Computed values

Calculations on the (102) face of tetragonal CuGePTh (space group P4/nmm, No. 129) with DFT (r2SCAN) (remark: on (102), with the saddle 0.74 eV below the gas) yield a r2SCAN NH₃(g) dissociative chemisorption barrier of 0.00 eV. With DFT (r2SCAN), we obtain for the (001) face of tetragonal CuGe₂Sc (space group P4/nmm, No. 129) (remark: on the Sc side of (001), nearest to Ge and Sc) a r2SCAN NH₃(g) dissociative chemisorption barrier of 0.22 eV, a dissociation barrier of adsorbed NH₃ (r2SCAN) of 1.24 eV and an E_TS for NH₃ dissociation in r2SCAN of 0.22 eV. With DFT (r2SCAN), we obtain for the (010) face of orthorhombic Al₂LaNi (space group Cmcm, No. 63) a r2SCAN NH₃(g) dissociative chemisorption barrier of 0.00 eV, a dissociation barrier of adsorbed NH₃ (r2SCAN) of 0.67 eV, an E_TS for NH₃ dissociation in r2SCAN of -0.17 eV, a r2SCAN-calculated energy of nondissociative adsorption of NH₃ of -0.84 eV and a final-state energy for NH₃ dissociation onto adjacent sites (r2SCAN) of -2.09 eV. With DFT (r2SCAN), we obtain for the (103) face of tetragonal Cu₂LuSi₂ (space group I4/mmm, No. 139) (remark: on (103), nearest to Lu and Si) a r2SCAN NH₃(g) dissociative chemisorption barrier of 0.08 eV, a dissociation barrier of adsorbed NH₃ (r2SCAN) of 1.20 eV and an E_TS for NH₃ dissociation in r2SCAN of 0.08 eV. With DFT (r2SCAN), we obtain for the (110) face of orthorhombic CoNSr (space group Cmcm, No. 63) a r2SCAN NH₃(g) dissociative chemisorption barrier of 0.00 eV, a dissociation barrier of adsorbed NH₃ (r2SCAN) of 0.22 eV, an E_TS for NH₃ dissociation in r2SCAN of -0.47 eV, a r2SCAN-calculated energy of nondissociative adsorption of NH₃ of -0.69 eV and a final-state energy for NH₃ dissociation onto adjacent sites (r2SCAN) of -0.81 eV.